First-principles data

We ran PBEsol on HSE06 geometries on a native oxygen interstitial (O$_\text{i}$) in monoclinic ZrO$_{2}$ (charge -1, spin 1/2, about C1 symmetry, nucleus: O with 3 Zr at 2.05 to 2.16 Å, 2.52 Å from the atom with the most spin) (remark: this charge is never the stable one) and found that its isotropic part of the ¹⁷O hyperfine tensor is -6.69 MHz, its uniaxial hyperfine constant b of the oxygen-17 nucleus (A∥ = a + 2b) is -7.33 MHz and its ∫(ρ↑ − ρ↓) dV over the atom's Voronoi cell is 0.045 electrons.